First-principles data

Formula & Symmetry & Case & Functional & Remark & Result \\
\hline
ZrSnSe4 & P21/m & sheet, 2 layers & HSE06+D3 & - & mean distance to the nearest neighbour 2.664 Å; height between the outermost atoms 9.717 Å; mean spacing of the layers 6.411 Å \\
LaYAu₄ & P4/mmm & (101) slab, 10.4 Å film & HSE06 & - & calculated band gap 0.00 eV \\
PtAu₃In₂ & C2/m & (100) slab, 19.0 Å film & HISS & - & density of states within about 0.2 eV of the Fermi level 0.247 states/eV per atom \\
PbClBr & Pnma & (001) slab, 13.7 Å film & GW (G₀W₀@PBEsol) & - & calculated smallest direct gap 4.590 eV \\
LaCoSi₃ & I4mm & (100) slab, 8.3 Å film & WC & doubtful: it includes the strain energy of another functional's geometry & surface energy 1.48 J/m2 \\
benitoite-type BaSi₄O₉ & - & - & SG4 & - & calculated widest gap near the Fermi level 4.557 eV; calculated gap between filled and empty levels 4.557 eV \\
Ag3PS4 & Pmn21 & Ta substituting for Ag (site 1 of 2), 1 in 12 & LDA & doubtful: it includes the strain energy of another functional's geometry & substitution energy 0.43 eV \\
Ti₃Ir₂Ge₃ & P6̄2m & (101̄0) slab, 12.2 Å film & HSE06 & - & density of states within about 0.2 eV of the Fermi level 0.613 states/eV per atom \\
ZrAuNi₄ & F4̄3m & - & SevenNet-0 (machine-learned potential) & - & Poisson's ratio (Hill average) 0.359; longitudinal speed of sound in a polycrystal 4.892 km/s; transverse speed of sound in a polycrystal 2.295 km/s; elastic Debye temperature 324.0 K \\
CaTi2O4-type MgAl₂O₄ & - & sulfur dopant on an oxygen site (SO) (next to 4 Al), 2.5% S & GW (G₀W₀@r2SCAN) & - & calculated widest gap near the Fermi level 7.395 eV; calculated gap between filled and empty levels 7.395 eV \\
Ca2Cu4Zn3Al & P-4m2 & neutral Zn vacancy (5-fold site), 30-atom cell & PBEsol & - & density of states within about 0.4 eV of the Fermi level 0.440 states/eV per atom \\
Sn4Si4CGe7 & P1 & In substituting for Si (site 4 of 4), 1 in 8 & r2SCAN+SOC & - & substitution energy 0.30 eV \\
PdAuCu₂In₄Sn₈ & C2/m & - & PBEsol & - & density of states within about 0.4 eV of the Fermi level 0.446 states/eV per atom; energy of mixing from AuCuIn2Sn4 and PdCuIn2Sn4 in the P2/m structure -0.235 meV/atom \\
Ba₂Ga₃Si & P6̄m2 & (112̄0) slab, 8.6 Å film & HSE06 & doubtful: it includes the strain energy of another functional's geometry & surface energy 0.77 J/m2 \\
Cu₃InSe₄ & I4̄2m & (100) slab, 5.6 Å film & HSE06 & doubtful: it includes the strain energy of another functional's geometry & surface energy 0.60 J/m2 \\
TaPd & P4/nmm & (100) slab, 8.2 Å film & PBEsol & - & density of states within about 0.2 eV of the Fermi level 1.061 states/eV per atom \\
Si₄Sn₃Ge & P4̄3m & gallium dopant on a silicon site (GaSi), 6.25% Ga & LDA & - & density of states within about 0.4 eV of the Fermi level 0.161 states/eV per atom \\
Ca₂ZnGa₃Al₄ & P4̄m2 & - & HISS & - & density of states within about 0.4 eV of the Fermi level 0.186 states/eV per atom \\
Au₅Ag₄Al & P4/mmm & lead dopant on an aluminum site (PbAl), 1 in 4 & r2SCAN & - & lattice constant a 3.013 Å; lattice constant c 19.31 Å; mean distance from the doped site to its 12 nearest neighbours 2.936 Å; change in volume per atom 2.463 % \\
Ba₂La₄Sb₃O₂ & I4/mmm & - & BEEF-vdW & - & density of states within about 0.4 eV of the Fermi level 0.470 states/eV per atom \\
La₃ScNi₈ & Cm & neutral vacant lanthanum site (VLa) (next to 1 La, 12 Ni and 3 Sc), 36-atom cell, from the pure elements & PBEsol & - & defect formation energy 0.33 eV \\
CaPuO4 & R-3m & - & PBEsol & - & net moment 0.33 μB/atom \\
CoVO4 & C2/m & (001) surface, 17.8 Å film & r2SCAN+rVV10 & - & electron affinity 5.57 eV \\
La₃CuAl₃Si₂ & P31m & neutral vacant aluminum site (VAl), 27-atom cell, from the pure elements & MS0 & doubtful: it includes the strain energy of another functional's geometry & defect formation energy 1.23 eV \\